{"formula": "CH2CCHC* + O* -> CHCCHC* + OH* on Rh (111)", "xc": "rev-vdW-DF2", "remark": "not checked against measurements", "reaction energy for separately adsorbed reactants and products [eV]": 0.30}